Computed values

zinc-blende AlP (space group F-43m), Ba on Al's site by r²SCAN with HSE06 band edges (remark: this method missed its lab check on levels) → 0–0 transition energy for hole capture starting from charge state -1 1.42 eV, lattice relaxation energy for hole capture by the -1 charge state 0.29 eV, ⟨ħω⟩ (h⁺ capture, initial q = -1) 36 meV, lower-bound estimate of the Huang–Rhys parameter S for hole trapping in charge state -1 8.1, classical barrier ΔE_b for non-radiative hole capture in the -1 charge state 1.11 eV, full width at half maximum of the emission band at 300 K for hole capture at charge -1 0.31 eV
amorphous In-Ga-Zn oxide (In:Ga:Zn = 4:1:1), O atom (bonded to 4 In; 3.50 Å from the defect) at interstitial H (charge -1; as H on metal; nearest metals Ga at 1.6 Å, In at 2.0 Å, In at 3.1 Å, In at 3.3 Å and In at 3.4 Å) by r²SCAN (remark: such values missed their lab check; a learned potential made the glass; usually not the lowest form at this charge; includes a lasting rearrangement of the glass; the sign means little, as η is near 1) → ¹⁷O quadrupole coupling constant (C_Q) 2.15 MHz, asymmetry parameter η of the electric field gradient tensor 0.97